| compound | symmetry | system | functional | result |
|---|---|---|---|---|
| TaWSe4 | - | 2D slab | LDA | average DOS within approximately ±0.2 eV of the Fermi level 0.447 states/eV per atom |
| CuO | P42/mmc | - | GGA-PBE | average DOS within approximately ±0.2 eV of the Fermi level 0.553 states/eV per atom; average electron speed at the Fermi level 2.996 10⁵ m/s |